Calculated properties

1. ThCuAsO (space group P4/nmm, no. 129): N12-SX theoretical VBM–CBM gap 0.00 eV
2. Ni$_3$PdGe$_4$ (space group Cc, no. 9): MACE-MPA-0 (machine-learned potential) isotropic shear modulus μ (Hill approximation) 46.40 GPa, VRH Young's modulus 123.4 GPa, highest phonon frequency at q = 0 for the cell used in the calculation 246.2 cm-1, enthalpy of mixing ΔH$_{mix}$ from the Pnma end members NiGe and PdGe 24.85 meV per atom, ν (Hill average) 0.330, v$_L$ (polycrystal) 4.716 km/s
3. Ca$_3$Mg$_4$ (space group P6$_3$/m, no. 176), neutral Ca vacancy (VCa), 28-atom cell, Mg-rich: r²SCAN+D3(BJ)-ATM E$_{form}$ 0.95 eV
4. KBa2TlI6 (space group R3), neutral I vacancy (site 1 of 2), 30-atom cell: GGA-PBEsol net μ$_{spin}$ per cell 1 μB, largest atomic spin magnetic moment 0.174 μB
5. WMo$_3$Se$_6$Te$_2$ (space group Pmm2, no. 25), Br on the Te site (BrTe), 1 in 4: r²SCAN+D3(BJ) substitution energy 0.40 eV
6. In$_4$Ga$_3$AlN$_8$ (space group Cmm2, no. 35), C on the N site (CN) (next to 3 Ga and 1 In), 1 in 16: r²SCAN+D4 substitution energy 3.40 eV
7. BaPd$_2$Bi$_3$ (space group R$\bar{3}$m, no. 166), neutral Ba vacancy (VBa), 24-atom cell, from the pure elements: PET-MAD-S 1.6 (machine-learned potential) E$_{form}$ 3.69 eV
8. MgSnSi$_2$O$_6$ (space group R3, no. 146), atomically thin sheet, 2 layers: HSE06+D3 CBM effective mass 1.04 mₑ